TiWB2 [Amm2, No. 38], (110) face, 6.6 Å film by rVV10 → near-Fermi-level density of states (DOS, window half-width ≈ 0.2 eV) 0.454 states/eV per atom
ordered Sc0.8Ga0.2N [Immm, No. 71], (010) face, 4.5 Å film by GGA-PBEsol → ionization energy 3.78 eV